Simulation summary

[AK13] trigonal CdHgZn₆Se₈ (P3m1): orientationally averaged effective hole mass (harmonic average) = 0.569 m₀
[r²SCAN] monoclinic Cu₂HgSiSTe₃ (Cm) (remark: doubtful: the gap is so narrow that the bands may be inverted): orientationally averaged effective hole mass (harmonic average) = 0.199 m₀
[OFR2] rhombohedral Ge₂Bi₂S₂Te₃ (R3m): orientationally averaged effective hole mass (harmonic average) = 0.444 m₀
[HSE] tetragonal Li₂GaAlSe₄ (I-42m) (remark: doubtful): orientationally averaged effective hole mass (harmonic average) = 1.068 m₀
[LDA] monoclinic ScBiSe₃ (P2₁/m): orientationally averaged effective hole mass (harmonic average) = 0.456 m₀
[TASK] monoclinic KNa₂TlCl₄ (P2/m): orientationally averaged effective hole mass (harmonic average) = 1.580 m₀
[GGA-PBEsol] KAgAlGaS4 (I-4): orientationally averaged effective hole mass (harmonic average) = 2.048 m₀, Γ-point frequency of the computational cell's topmost phonon branch = 435.8 cm⁻¹, KAgGa₂S₄–KAgAl₂S₄ mixing energy (I-42m endmembers as reference) = 0.985 meV per atom
[LDA] orthorhombic PbCd₃SeTe₃ (Pmm2) (remark: doubtful): orientationally averaged effective hole mass (harmonic average) = 0.799 m₀
[GGA-PBEsol] trigonal CaTlO₆Br (P312) (remark: doubtful): orientationally averaged effective hole mass (harmonic average) = 3.968 m₀
[r²SCAN] monoclinic Lu₄InGaN₆ (P2/m) (remark: doubtful): orientationally averaged effective hole mass (harmonic average) = 0.585 m₀
[GGA-PBEsol] tetragonal KBaOH (P4/nmm) (remark: doubtful): orientationally averaged effective hole mass (harmonic average) = 8.338 m₀
[r2SCAN+D3(BJ)] In3Bi3S2Se2Te5 (Cm): orientationally averaged effective hole mass (harmonic average) = 0.511 m₀, Bi₆S₂Se₂Te₅–In₆S₂Se₂Te₅ mixing energy (C2/m endmembers as reference) = 11.57 meV per atom
[GGA-PBEsol] tetragonal KNaCdTe₂ (I-4m2): orientationally averaged effective hole mass (harmonic average) = 0.275 m₀, modulus of rigidity (Hill average) = 4.90 GPa, Young's modulus (Voigt–Reuss–Hill average) = 13.54 GPa, elastic stiffness c11 = 39.41 GPa, elastic stiffness c12 = 9.58 GPa
[GAM] MgCrO4 (P21/c) (remark: doubtful): orientationally averaged effective hole mass (harmonic average) = 3.082 m₀
[GGA-PBEsol] monoclinic Cs₂Na₂MgZnO₄ (C2) (remark: doubtful): orientationally averaged effective hole mass (harmonic average) = 1.936 m₀
[r2SCAN+SOC] tetragonal KRb₃Sr₄Bi₃As (I4mm) (remark: doubtful): orientationally averaged effective hole mass (harmonic average) = 0.839 m₀
[r²SCAN] CsNa2ScCl6 (R3) (remark: doubtful): orientationally averaged effective hole mass (harmonic average) = 4.327 m₀
[HSEsol] Cd3HgZn2Te5Se (Cm): orientationally averaged effective hole mass (harmonic average) = 0.215 m₀, Cd₃HgZn₂Te₆–Cd₃HgZn₂Se₆ mixing energy (Cm endmembers as reference) = 8.342 meV per atom
[rVV10] Sb2Se3S (Cm) (remark: doubtful): orientationally averaged effective hole mass (harmonic average) = 0.995 m₀
[BLYP] tetragonal RbMgBi (P4/nmm) (remark: doubtful: the gap is so narrow that the bands may be inverted): orientationally averaged effective hole mass (harmonic average) = 0.452 m₀
[GGA-PBEsol] monoclinic Pb₂SnZnS₄ (Pm) (remark: doubtful): orientationally averaged effective hole mass (harmonic average) = 0.551 m₀
[mTASK] CsAlC2S6 (R-3): orientationally averaged effective hole mass (harmonic average) = 1.827 m₀
[GGA-PBEsol] tetragonal Cs₂PbF₂Cl₂ (I4/mmm): orientationally averaged effective hole mass (harmonic average) = 0.652 m₀, modulus of rigidity (Hill average) = 10.88 GPa, Young's modulus (Voigt–Reuss–Hill average) = 28.37 GPa, elastic stiffness c11 = 58.07 GPa, elastic stiffness c12 = 20.37 GPa
[rVV10] hexagonal SnHgSeTe (P6₃mc) (remark: doubtful: the gap is so narrow that the bands may be inverted): orientationally averaged effective hole mass (harmonic average) = 0.322 m₀